Simulation summary

compound & symmetry & case & functional & result & measured \\
\hline
CrBr$_{2}$ (chromous bromide) & P$\bar{1}$, #2 & - & TASK & largest spin moment on one atom 3.611 μB & - \\
wurtzite aluminium antimonide & P6$_{3}$mc, #186 & - & GW (G0W0@PBE) & calculated band gap 1.58 eV & AlSb (phase not stated): band gap = 1.6 eV (indirect, conduction minimum near X) \\
zirconium niobium carbide (Zr$_{3}$NbC$_{4}$) & R$\bar{3}$m, #166 & biaxially strained by -1% in the (0001) plane & SevenNet-0 (machine-learned potential) & energy relative to the unstrained cell 3.455 meV/atom; mean in-plane stress, positive in tension -4.367 GPa & - \\
PdCs2I6 & I4/mmm & biaxially strained by +1% in the (001) plane, cell otherwise fixed & WC & calculated band gap 0.17 eV & - \\